| compound | space group | case | method | remark | result |
|---|---|---|---|---|---|
| Sr₃PbTe₄ | Pmmm, orthorhombic | neutral hydrogen interstitial defect, 32-atom simulation cell, with respect to the elemental phases | r²SCAN+rVV10 | doubtful: it includes the strain energy of another functional's geometry | ΔE_f 1.70 eV |
| Sc₃AuIn₂ | P4/mmm, tetragonal | - | r²SCAN | - | a 3.348 Å; unit-cell parameter c 11.45 Å |
| MgFeIr₂ | P4/mmm, tetragonal | neutral antisite iron on the iridium sublattice, 32 atoms/cell | MS-B86bl | - | electronic DOS in a window of about ±0.4 eV centered on the Fermi energy 0.759 states/eV per atom; spin polarization ratio near the Fermi energy -1.39 %; total spin magnetic moment of the cell 2.746 μB; largest atomic spin magnetic moment 2.645 μB |
| (110) La₃Ag₄Sn₂Ge₂ surface | C2/m, monoclinic | slab thickness = 12.9 Å | HSEsol | - | vacuum work function 3.61 eV |
| (100) Sc₅Co surface | C2/m, monoclinic | slab thickness = 10.1 Å | MACE-MPA-0 (machine-learned potential) | - | E_surf 0.86 J/m^2 |
| (110) TiNb₂Mo surface | F4̄3m, cubic | slab thickness = 9.1 Å | mBEEF | doubtful: it includes the strain energy of another functional's geometry | E_surf 2.11 J/m^2 |
| Sc2CuS | - | (110) film, about 10 Å thick (on the ordered crystal's own axes), with Lu for the outermost Sc | HSE | - | vacuum work function 2.97 eV |
| Pb2Cl5F | I4mm | - | PET-MAD-S 1.6 (machine-learned potential) | doubtful: the cell and its end members may not have kept one structure | PbF₃–PbCl₃ mixing energy (Fm3̄m endmembers as reference) -2.005 meV atom⁻¹ |